r2SCAN+rVV10 gives Ba2ZnSi3 in P-6m2, #187 a magnetization M of 0.00 μB/atom.
PBE gives NaMoN2 in P63/mmc a magnetization M of 0.00 μB/atom.